Calculated properties

| Compound | Space group | Case | Functional | ¹³C hyperfine tensor eigenvalue with the smallest absolute value [MHz] | Principal ¹³C hyperfine coupling constant of intermediate magnitude [MHz] | ¹³C hyperfine principal value Azz (largest in magnitude) [MHz] | Core contribution to A_iso(¹³C) [MHz] |
|---|---|---|---|---|---|---|---|
| 4H-carborundum | No. 186 | Ti_{Si}-Si_{C} complex, 4H polytype, charge -1, spin 1/2, on the quasi-cubic site of C and the quasi-cubic site of Si, about Cs symmetry, nucleus: C with 4 Si at 1.92 to 1.97 Å and 1 Ti at 2.36 Å, 2.36 Å from the atom with the most spin | DFT-HSE06 | 0.98 | -6.64 | -9.15 | -2.35 |